Compound; Space group; Case; Method; Result
monoclinic CsRbOsO₂F₄; Cm; +1.5% biaxial strain in the (001) plane; HSE; calculated band gap 3.20 eV
Ba2SrGa2AsP3; Cm; -; r²SCAN; volume 26.8 Å³ per atom